{"compound": "Zr2TiTe2", "space_group": "Cmcm", "method": "optB88-vdW", "remark": "doubtful: it includes the strain energy of another functional's geometry", "energy of mixing from Zr3Te2 and Ti3Te2 in the I4/mmm structure [meV/atom]": 31.55}